Simulation summary

crystal  space group  method  remark  highest Γ-point phonon frequency [cm^-1]
tetragonal strontium molybdenum fluoride (SrMoF$_{6}$)  I4/m, No. 87  DFT-r2SCAN  doubtful: the run may have ended in a false, metastable or unconverged electronic or spin state; without LO-TO splitting  641